{"formula": "the gas-phase ion-pair formation e⁻ + AlCl2(OMe) → AlCl(OMe)⁺ + Cl⁻ + e⁻", "xc": "PBE0-D3(BJ)//ωB97X-D3(BJ)", "remark": "not checked against measurements", "thermochemical threshold at 0 K [eV]": 8.81}
{"formula": "dissociative ionization of gas-phase PbH2 by electron impact to give PbH⁺ + H + 2e⁻", "xc": "B2GP-PLYP-D3(BJ)//ωB97X-D3(BJ)", "remark": "not checked against measurements", "thermochemical threshold at 0 K [eV]": 9.30}
{"formula": "reaction CoH(CO)2(g) + e⁻ → Co(CO)2⁻(g) + H(g)", "xc": "PBE0-D3(BJ)//ωB97X-D3(BJ)", "remark": "not checked against measurements; a ground state's spin is unsure", "thermochemical threshold at 0 K [eV]": 1.28}
{"formula": "the gas-phase dissociative electron attachment e⁻ + SiI(OMe) → Si(OMe) + I⁻", "xc": "PBE0-D3(BJ)//ωB97X-D3(BJ)", "remark": "not checked against measurements", "thermochemical threshold at 0 K [eV]": 0.22}
{"formula": "gas-phase dissociative ionization e⁻ + Ta(NtBu)Br3 → TaBr3 + NtBu⁺ (rearranged) + 2 e⁻", "xc": "PBE0-D3(BJ)//ωB97X-D3(BJ)", "remark": "not checked against measurements; a ground state's spin is unsure", "thermochemical threshold at 0 K [eV]": 12.18}
{"formula": "gas-phase ion-pair formation e⁻ + Ti(NEtMe) → Ti⁻ + NEtMe⁺ (rearranged) + e⁻", "xc": "CCSD(T)//ωB97X-D3(BJ)", "remark": "not checked against measurements; a ground state's spin is unsure", "thermochemical threshold at 0 K [eV]": 8.15}
{"formula": "the gas-phase dissociative electron attachment e⁻ + SiH(OH) → SiH⁻ + OH", "xc": "ωB97M-V//ωB97X-D3(BJ)", "remark": "not checked against measurements", "thermochemical threshold at 0 K [eV]": 4.04}
{"formula": "reaction SeF4(g) + e⁻ → SeF3⁻(g) + F(g)", "xc": "CCSD(T)//ωB97X-D3(BJ)", "remark": "not checked against measurements", "thermochemical threshold at 0 K [eV]": 0.76}